DFT results

Calculations on EuCuGe₃ (space group I4mm) with HSE06 hybrid DFT yield a DOS near E_F (about ±0.2 eV) of 0.198 states/eV per atom, a DOS spin polarization near E_F of 12.31 % and a maximum atom-resolved spin moment of 6.972 Bohr magnetons. Calculations on AgIn2BiS2 (space group I-4m2) with rMGGAC yield a DOS near E_F (about ±0.2 eV) of 0.107 states/eV per atom. Calculations on FePbF₆ (space group R3̄) (in the unit cell of FeSnF₆) with DFT (PBEsol) yield a DOS near E_F (about ±0.2 eV) of 0.805 states/eV per atom, a DOS spin polarization near E_F of -100 % and a maximum atom-resolved spin moment of 1.615 Bohr magnetons. With TASK, we obtain for CdSiN2 (space group R-3m) (on the lattice of CdCN2) a DOS near E_F (about ±0.2 eV) of 0.117 states/eV per atom. Calculations on FeIn (space group P6/mmm) with SCAN+rVV10 yield a DOS near E_F (about ±0.2 eV) of 0.551 states/eV per atom, a DOS spin polarization near E_F of -31.56 % and a maximum atom-resolved spin moment of 2.535 Bohr magnetons. With r2SCAN+SOC, we obtain for MgRh2Ga (space group Fm-3m) a DOS near E_F (about ±0.2 eV) of 0.276 states/eV per atom and a mean carrier speed at the Fermi energy of 8.101 10⁵ m/s. Calculations on Sr₄As (space group Pm3̄m) with DFT (PBEsol) (remark: doubtful: the average over energy may be far from the value at the Fermi level itself, and can even change the other way) yield a DOS near E_F (about ±0.2 eV) of 1.187 states/eV per atom. With SCAN+rVV10, we obtain for Ge₃C (space group R3m) a DOS near E_F (about ±0.2 eV) of 0.132 states/eV per atom. With DFT (PBEsol), we obtain for NbTiGe2 (space group P2/m) (on the lattice of HfTiGe2) a DOS near E_F (about ±0.2 eV) of 0.567 states/eV per atom, a mean carrier speed at the Fermi energy of 4.350 10⁵ m/s, a direction-averaged ω_p of 4.696 eV and a direction-averaged ρλ of 12.18 10⁻¹⁶ Ω m². With BLYP, we obtain for Cr3Si (space group Pm-3n) (-2% biaxial strain in the (111) plane) a DOS near E_F (about ±0.2 eV) of 0.721 states/eV per atom, an E_strain of 12.75 meV/atom and a mean biaxial stress (tension positive) of -9.037 GPa. Calculations on Ir₅Ru (space group P4/mmm) with r2SCAN meta-GGA yield a DOS near E_F (about ±0.2 eV) of 0.899 states/eV per atom, a direction-averaged ω_p of 9.501 eV, a ħω_p,ab of 9.897 eV, a c-axis unscreened plasma energy of 8.654 eV, a direction-averaged ρλ of 4.394 10⁻¹⁶ Ω m² and a ρ_0λ within the basal plane of 4.028 10⁻¹⁶ Ω m². Calculations on CuAsTe (space group P-3m1) with r2SCAN+SOC yield a DOS near E_F (about ±0.2 eV) of 0.314 states/eV per atom.